First-principles data

[transition-state theory on r²SCAN+rVV10] clean (0001) surface of ruthenium, reaction [C6H17N2Si]* + Hf(NEtMe)4 → NEtMe* + [C6H17N2Si]Hf(NEtMe)3* (Hf(NEtMe)4 = tetrakis(ethylmethylamido)hafnium) at a full inhibitor layer of bis(dimethylamino)dimethylsilane (bound by SiMe2(NMe2)2 → SiC6H17N2* + ½ H2; 1.9 per nm²), lateral cell area 1.57 nm², under 10 Pa of gas (remark: not checked against measurements; from a constrained structure, not a true saddle; the final products' energy is unknown; with estimated vibrations): log10(r_net / s⁻¹) per site at 150 °C, competing reactions neglected = -34.2, log10(r_net / s⁻¹) per site at 250 °C, competing reactions neglected = -29.0, log10(r_net / s⁻¹) per site at 350 °C, competing reactions neglected = -25.4
[ωB97M-V//ωB97X-D3(BJ)] gas-phase dissociation YCl2(OiPr) → YCl2 + OiPr (remark: not checked against measurements): bond dissociation energy at 0 K = 5.14 eV